Calculated properties

Crystal & System & Method & Remark & Fermi contact term for ⁶⁹Ga [MHz] & b(⁶⁹Ga) (axial hf term, A∥ = a + 2b) [MHz] \\
\hline
GaN (gallium nitride) & lithium on the gallium site, charge +1, spin 3/2, about Cs symmetry, nucleus: Ga with 4 N at 1.92 to 1.96 Å, 3.84 Å from the atom with the most spin, mean of 3 alike & r²SCAN on HSE06 geometries & a lower, rearranged state exists; the ground state is unsure; the isotropic part lacks core polarization; in a test radical the isotropic part was over 25% off the all-electron value & -19.0 & 0.71 \\